DFT results

Ba5SrS2Se4 [C2/m]
functional: HSE06 hybrid DFT
atomic volume: 34.3 Å3/atom

InMg₂N₄P [Pmn2₁, #31]
functional: HSE06 hybrid DFT
remark: doubtful
hole effective mass (harmonic mean over directions): 1.397 m_e

Hg₂Mg₂SSeTe₂ [Cmm2, #35]
functional: PET-OMAD-S (machine-learned potential)
atomic volume: 29.5 Å3/atom

Ba₂GaO₆Ta [Fm-3m, #225]
functional: MACE-MPA-0+D3(BJ) (machine-learned potential)
lowest ω_opt(Γ) (< 0 if imaginary): 128.8 cm^-1